Simulation summary

r²SCAN ΔSCF on r²SCAN+rVV10 geometries run on SiO2 (amorphous, dried, strained and exposed Si, free OH: 1.4/nm²), surface O atom (bonded to H and Si; donating an H bond to O; 1.2 Å below the adsorbate-free surface's top heavy atom) beside reacted H2O (split into OH (on Si) and H (on O)), adsorption density 0.69 nm⁻² (remark: its lab check passed, but had no case like this; one small patch, and a learned potential made the glass; the surface is metastable, as it has a lower form; other products may be lower) finished: core-level O 1s binding energy (from the vacuum level of the adsorbate-free surface, calibrated to one measured line) = 537.95 eV, core-level O 1s binding-energy shift (relative to the substrate's own line) = -0.22 eV, initial-state part of the O 1s shift (relative to the substrate's own line) = -0.60 eV, final-state (screening) part of the O 1s shift (relative to the substrate's own line) = 0.38 eV